Computed values

the elementary step cyclo[CH(O)CH₂CH₂CHCHCH]* → 1,3-CHD* + O* over W(110) (chd: 1,3-cyclohexadiene) was studied in harmonic transition-state theory on r2SCAN+rVV10//rev-vdW-DF2 (remark: the same calculation in rev-vdW-DF2 missed its lab check on barriers), where its log10(k_1/s⁻¹), forward step, T = 200 °C equals 10.4, its log10(k_1/s⁻¹), forward step, T = 300 °C equals 11.0, its log10(k_1/s⁻¹), forward step, T = 400 °C equals 11.3 and its common logarithm of the rate constant of the back reaction in s⁻¹ per site, at 300 °C and unit coverages equals -3.8.
gaseous Se(OH) (name: hydroxoselenium) was studied in CCSD(T)//ωB97X-D3(BJ) (remark: not checked against measurements), where its IE_v equals 9.24 eV, its ionization energy (adiabatic) equals 9.14 eV, its EA_v equals 1.57 eV, its EA_ad equals 1.77 eV and its E(neutral) − E(anion) at the anion's equilibrium geometry equals 1.87 eV.